Computed values

At the ωB97X-D3(BJ) level, an intermediate of the gas-phase ligand exchange VOCl3 + Al(N(CH3)2)3 → VO(N(CH3)2)Cl2 + Al(N(CH3)2)2Cl (singlet, with both the old and the new bonds) shows a V-Cl distance (bond that the reaction breaks) of 2.49 Å, a V-Cl Mayer bond order (bond that the reaction breaks) of 0.60, a Al-N distance (bond that the reaction breaks) of 1.98 Å, a Al-N Mayer bond order (bond that the reaction breaks) of 0.54, a V-N distance (bond that the reaction forms) of 2.00 Å and a V-N Mayer bond order (bond that the reaction forms) of 0.75.